## Tl₃Bi₂SbSe₆ (space group No. 12)
r2SCAN+rVV10 results
Sb quadrupolar coupling magnitude: 4.84 MHz
highest nuclear quadrupole resonance frequency of antimony: 1.34 MHz